crystal  case  method  remark  barrier for the whole wall to move one step, with oxygen staying in its cation tetrahedron [mJ/m²]
180° polarization domain wall on the (010) plane of orthorhombic Hf₀.₇₅Zr₀.₂₅O₂ (space group No. 29, Pca2_1)  with the tetragonal pattern kept and the polar layers in register, cations ordered with one Zr in each 12-atom cell  LDA on r2SCAN+rVV10 geometries  not checked against measurements; may be far too low, as this method favours a form midway through the step  46.1